Calculated properties

Within DD-RSH-CAM with spin-orbit coupling, LuBeAlO4 (Pnma) is found to have a calculated band gap of 8.5 eV.

Within HSE06 hybrid DFT, the barium magnesium selenide BaMgSe2 (Pnma) is found to have a calculated band gap of 3.0 eV.

Within r2SCAN meta-GGA, the lanthanum zinc oxide La2ZnO4 (Cmce) is found to have a calculated band gap of 2.1 eV.

Within r²SCAN+rVV10, Sn3Sb2Te3 (R3m) is found to have a calculated band gap of 0.2 eV.

CaMgHf2O6 (P42/nmc) was studied in r2SCAN meta-GGA, where its calculated band gap equals 5.0 eV.

the potassium magnesium zinc arsenide K2MgZnAs2 (Ibam) (start: r²SCAN) was studied in GW (G0W0 from r²SCAN), where its calculated band gap equals 2.0 eV.

KSiTe (Fm-3) was studied in HSE06 hybrid DFT, where its calculated band gap equals 1.2 eV.

EuSb11As12Te35I (Cm) was studied in HSE06 hybrid DFT, where its calculated band gap equals 0.7 eV.

Within r²SCAN+rVV10, the copper indium gallium sulfide Cu2InGaS4 (I-4) is found to have a calculated band gap of 0.8 eV.

Within HSE06 hybrid DFT, KBa4Sr3Bi3Te3 (R3) is found to have a calculated band gap of 1.6 eV.

Within HSE06 hybrid DFT, Al3AsTe3 (C2221) is found to have a calculated band gap of 1.7 eV.

Ca4Bi2O9 (P-3c1) was studied in HSE06 hybrid DFT, where its calculated band gap equals 3.1 eV.

the scandium gallium oxide ScGa3O6 (R3) was studied in HSE06 hybrid DFT, where its calculated band gap equals 5.2 eV.

the titanium telluride Ti2Te3 (Cm) was studied in DFT (PBEsol), where its calculated band gap equals 0.0 eV.

silver pyrosulfate (C2/c) was studied in G0W0 with spin-orbit coupling, where its calculated band gap equals 5.5 eV.

Within r²SCAN+U+rVV10, Ni2TiRe2TeO14 (R3) is found to have a calculated band gap of 2.9 eV.